Computed values

According to r2SCAN on r2SCAN+rVV10 geometries, a surface Ni atom (bonded to 6 Al and 4 Ni, and to Ti of the adsorbate; 0.1 Å below the adsorbate-free surface's top heavy atom; one of 2 alike) beside intact adsorbed Ti(NMe2)4 on clean NiAl(110) slab (θ = 1.08 nm⁻²) has a Bader charge on Ni in the ground state of -1.77 e and a net Bader charge of the core-ionized nickel atom, core-hole charge included of -0.98 e.
At the r2SCAN on r2SCAN+rVV10 geometries level, a surface Ni atom (bonded to 4 Si, and to C and Zn of the adsorbate; 0.3 Å above the adsorbate-free surface's top heavy atom) beside intact adsorbed ZnMe2 on pristine NiSi(010) in the Pnma setting with b as the smallest lattice parameter (θ = 0.89 nm⁻²) (remark: the thin slab distorts; the surface is metastable, as it has a lower form; at best metastable, as a reacted form is lower) shows a Bader charge on Ni in the ground state of -0.27 e and a net Bader charge of the core-ionized nickel atom, core-hole charge included of 0.07 e.